DFT results

thermal ALD of Ir on Ir(111) using CpIr(C2H4)2 and CH3CH2OH (doses: 10 Pa for 2 s then 100 Pa for 10 s, with 5 s purges) was studied in a mean-field microkinetic model on RPBE//rev-vdW-DF2 (worse than guessing on published processes) (remark: this model missed its lab check; the model has no sink for the precursor's carbon, so any that stays limits growth; no growth of Ir; that may be false, as this functional puts deposition too far uphill), where its net GPC (Ir, 100 °C) equals 0.00 atoms/nm², its net GPC (Ir, 200 °C) equals 0.00 atoms/nm², its net GPC (Ir, 300 °C) equals 0.00 atoms/nm² and its net GPC (Ir, 400 °C) equals 0.00 atoms/nm².